Pd in place of one Ru atom 1.3 Å below the Al-terminated RuAl(100) surface by rev-vdW-DF2 => height of Pd relative to the top atomic plane of the clean surface -1.30 Å, distance of Pd from the ideal lattice position 0.04 Å, nearest Pd–Al separation 2.56 Å, nearest Pd–Ru separation 2.95 Å, Bader charge on Pd -1.68 e, largest shift in a host atom's position 0.08 Å